Computed values

| Crystal | Space group | Case | Functional | Result |
|---|---|---|---|---|
| SnCr<sub>4</sub>Se<sub>8</sub> | R-3m | neutral selenium vacancy defect (site 1 of 2), 26-atom simulation cell | PBEsol+DMFT | max. long-lived d moment (PM state) 3.224 μB; largest instantaneous d-shell magnetic moment 3.450 μB |
| InHf<sub>4</sub>C<sub>2</sub>As | P-6m2 | - | HISS | mean density of states in a window of roughly ±0.4 eV centred on E<sub>F</sub> 0.297 states/eV per atom |
| Ga<sub>2</sub>In<sub>4</sub>Te<sub>3</sub>Se<sub>3</sub> | Cm | 2D sheet, N = 2 layers | PET-OMat-S+D3(BJ) (machine-learned potential) | cleavage energy E<sub>cl</sub> 0.33 J/m^2 |
| Ir<sub>2</sub>CaB<sub>2</sub>(010) slab | Fddd | thickness t = 6.9 Å | DFT (PBEsol) | mean density of states in a window of roughly ±0.2 eV centred on E<sub>F</sub> 0.425 states/eV per atom |
| Sn<sub>3</sub>Mg<sub>4</sub> | Immm | - | DFT (r2SCAN) | a-axis lattice constant 3.297 Å; cell length b 4.331 Å; lattice constant c 22.80 Å; ρ 4.625 g/cm^3; mean nearest-neighbour distance 3.125 Å; minimum nearest-neighbour distance 3.082 Å |
| ordered Mg<sub>0.5</sub>Zn<sub>0.5</sub>La(110) slab | P4/mmm | thickness t = 10.7 Å | DFT (PBEsol) | specific surface energy 0.89 J/m^2 |
| EuLiO<sub>2</sub> | Pnma | - | hybrid DFT (HSE06) | magnetization M 1.50 Bohr magnetons per atom |
| Au<sub>4</sub>Sr<sub>5</sub>Ge | P4/mmm | - | r²SCAN+SOC | mean density of states in a window of roughly ±0.2 eV centred on E<sub>F</sub> 0.599 states/eV per atom |